At the DD-PBE0 on r2SCAN geometries level, Mo_i in amorphous Y₂O₃ (q = +3 e, averaged over the simulation cells) (remark: not checked against measurements; a learned potential made the glass; a lower path may be missing; the glass settles at the lowest site, which raises the barrier) shows a migration barrier over 10 Å from the lowest-energy site of 4.64 eV.
According to r2SCAN+rVV10 on r2SCAN geometries, an extra Ni atom in amorphous La2O3 (charge +2, mean over cells) (remark: not checked against measurements; a learned potential made the glass; may be too low, as a lower state was found) has a migration barrier over 10 Å from the lowest-energy site of 2.80 eV.